compound, system, method, remark, result
a-HfO2 with 6.7 F/nm², "tetrakis(dimethylamido)hafnium adsorbed, 1.19 nm² supercell, gas pressure 10 Pa", transition-state theory on optB88-vdW//r²SCAN+rVV10, not checked against measurements; one patch of a glass that a learned potential made; the slab has a lower form, "log10 of the equilibrium fractional coverage by the intact molecule at 250 °C, ignoring reactions 0.0"
bare TiN(100), "bis(1-dimethylamino-2-propoxo)copper adsorbed, 1.78 nm² cell", transition-state theory on rev-vdW-DF2//r²SCAN+rVV10, not checked against measurements; the adsorbed molecule has a nearly broken bond, kB T² d ln k_des/dT for molecular desorption at 250 °C 3.92 eV; log10 of the molecular desorption rate constant in s⁻¹ at 150 °C -26.8; log10 of the molecular desorption rate constant in s⁻¹ at 250 °C -17.8; log10 of the molecular desorption rate constant in s⁻¹ at 350 °C -11.7; log10 of the molecular desorption rate constant in s⁻¹ at 450 °C -7.4
amorphous SiO2 with 4.1 OH/nm², "reaction Ru(tmm)(CO)3 → Ru(tmm)(CO)2* + CO (Ru(tmm)(CO)3 = tricarbonyl(trimethylenemethane)ruthenium) at a full inhibitor layer of octylphosphonic acid (bound by OctPO3H2 + OH* → PC8H18O3* + H2O; 4.1 per nm²), 1.45 nm² supercell, gas pressure 10 Pa", transition-state theory on rev-vdW-DF2//r²SCAN+rVV10, "not checked against measurements; from a constrained structure, not a true saddle; one patch of a glass that a learned potential made; the final products' energy is unknown; the slab has a lower form; with estimated vibrations", "log10 of the site-normalised net rate (s⁻¹) at 150 °C, parallel reactions not considered -74.8; log10 of the site-normalised net rate (s⁻¹) at 250 °C, parallel reactions not considered -60.9; log10 of the site-normalised net rate (s⁻¹) at 350 °C, parallel reactions not considered -51.4"